* amorphous InGaZnO_x (In/Ga/Zn molar ratio 2/1/3), nearest metal to an H on metal at an O vacancy holding one H (charge +1): HSE06 ΔSCF on r2SCAN geometries (remark: not checked against measurements; a learned potential made the glass; some sites include a lasting rearrangement of the glass) scatter (1σ) of the core-level In 3d binding-energy shift (over 7 sites where that is In) 0.27 eV, scatter (1σ) of the core-level Zn 2p binding-energy shift (over 10 sites where that is Zn) 0.26 eV
* amorphous In-Zn oxide (In:Zn = 1:1), metal with a share of the trapped electrons at an O vacancy holding one H (charge -1; with two electrons trapped on metals): HSE06 ΔSCF on r2SCAN geometries (remark: not checked against measurements; a learned potential made the glass; most sites may ionize in a larger cell; some sites aren't minima in HSE06; most sites are probably less stable than at charge +1) scatter (1σ) of the core-level In 3d binding-energy shift (over 20 sites where that is In) 0.29 eV